Formula	Symmetry	Theory	Atomic volume [Å³/atom]
Cd₂Zr₃O₈	C2/m	r2SCAN meta-GGA	14